Simulation summary

formula, space group, theory, result
La2Ni2Ir, Immm, r2SCAN+rVV10, density 10.07 g/cm³; decomposition energy ΔE_d (compound minus competing phases) 23 meV per atom; crystal binding energy relative to isolated atoms 5.63 eV/atom; electronic density of states at the Fermi level N(E_F) 0.91 per eV per atom
RhHf6Mo11O48, Cm, r2SCAN+rVV10, formation energy per atom -2.43 eV/atom